Task: estimate the DFT-HSE06 result for AlSnF$_7$ [#152].
Answer: calculated E$_g$^dir 7.18 eV

Q: What does r²SCAN+rVV10 give for Tl$_2$Cd$_3$Te$_4$ [#164]?
A: The calculated E$_g$^dir is 0.89 eV.

Q: What does DFT-HSE06 give for Ba2CaMoO6 [Fm-3m]?
A: The calculated E$_g$^dir is 3.51 eV.

Task: estimate the r²SCAN+rVV10 result for FeScGeSe$_5$ [#11].
Answer: calculated E$_g$^dir 0.35 eV